Computed values

According to transition-state theory on HSE06-D3(BJ)//r2SCAN+rVV10, the reaction H* + H* → H2(g) (recombinative desorption) at the two atoms of one dimer (Si-H and Si-H) on otherwise clean Si(001)-2×1, calculated in a cell of four dimers (cell cross-section 1.18 nm² parallel to the surface) (remark: r2SCAN+rVV10 missed its lab check on barriers) has a log k (base 10, s⁻¹), 400 °C of -4.2, a log k (base 10, s⁻¹), 600 °C of -0.2, a log k (base 10, s⁻¹), 800 °C of 2.4 and a log k (base 10, s⁻¹), 1000 °C of 4.2.